compound; system; theory; remark; result
bare Ru(0001) surface; "reaction HfCp(NMe2)3 → C11H22HfN3* + H* (by C-H scission; HfCp(NMe2)3 = (cyclopentadienyl)tris(dimethylamido)hafnium) at a full inhibitor layer of butylamine (bound by BuNH2 → C4H10N* + ½ H2; 2.5 per nm²), less one molecule per cell,, 1.57 nm² cell, gas at 10 Pa"; transition-state theory on optB88-vdW//r2SCAN+rVV10; "not checked against measurements; an unconfirmed saddle; assumes that the H is carried off; with estimated vibrations"; "log10 of the site-normalised net rate (s⁻¹) at 150 °C, parallel reactions not considered 4.1; log10 of the site-normalised net rate (s⁻¹) at 250 °C, parallel reactions not considered 4.1; log10 of the site-normalised net rate (s⁻¹) at 350 °C, parallel reactions not considered 3.4"
amorphous Si3N4 with 4.3 NH2 and 4.3 NH per nm²; "reaction N-H* + Hf(MeCp)2Me(OMe) → N-Hf(MeCp)2Me* + MeOH (Hf(MeCp)2Me(OMe) = methoxo(methyl)bis(methylcyclopentadienyl)hafnium) at a full inhibitor layer of acetic acid (bound by AcOH + NH2* → C2H3O2* + NH3; 4.3 per nm²), 1.16 nm² cell, gas at 10 Pa"; transition-state theory on ωB97M-V//r2SCAN+rVV10; "not checked against measurements; a spectator ligand has slipped on or left its metal; its edge-sharing tetrahedra may be unusually reactive; one patch of a glass that a learned potential made; the slab has a lower form; with estimated vibrations"; "log10 of the site-normalised net rate (s⁻¹) at 150 °C, parallel reactions not considered -21.6; log10 of the site-normalised net rate (s⁻¹) at 250 °C, parallel reactions not considered -18.5; log10 of the site-normalised net rate (s⁻¹) at 350 °C, parallel reactions not considered -16.3"
bare W(110) surface; "reaction MoCl5 → MoCl4* + Cl* at a full inhibitor layer of CF3COOH (bound by CF3COOH → C2OF3* + O* + ½ H2; 3.4 per nm²), 1.48 nm² cell, gas at 10 Pa"; transition-state theory on optB88-vdW//r2SCAN+rVV10; "not checked against measurements; from a constrained structure, not a true saddle; the product can fall back, so it assumes a further step that takes 1 s; with estimated vibrations"; "log10 of the site-normalised net rate (s⁻¹) at 250 °C, parallel reactions not considered -8.1; log10 of the site-normalised net rate (s⁻¹) at 400 °C, parallel reactions not considered -9.4; log10 of the site-normalised net rate (s⁻¹) at 550 °C, parallel reactions not considered -10.2"
amorphous Al2O3 with 7.2 OH per nm²; reaction O-H* + SiHCl3 → O-SiCl3* + H2, 1.11 nm² cell, gas at 10 Pa; transition-state theory on ωB97M-V//r2SCAN+rVV10; "r2SCAN+rVV10 missed its lab check on sticking probabilities; a higher saddle may lie on the way; includes a surface proton's move; one patch of a glass that a learned potential made; other bonds change too; the slab has a lower form; with estimated vibrations"; "log10 of the site-normalised net rate (s⁻¹) at 150 °C, parallel reactions not considered 1.7; log10 of the site-normalised net rate (s⁻¹) at 250 °C, parallel reactions not considered 1.2; log10 of the site-normalised net rate (s⁻¹) at 350 °C, parallel reactions not considered 1.0; log10 of the site-normalised net rate (s⁻¹) at 450 °C, parallel reactions not considered 0.8"